Within DFT-LDA, a neutral O vacancy in Rb3OI (P63/mmc) (30-atom cell) is found to have a largest local spin magnetic moment μ_spin of 0.000 μB.
RuNbO4 (I41md) was studied in HISS, where its largest local spin magnetic moment μ_spin equals 0.721 μB.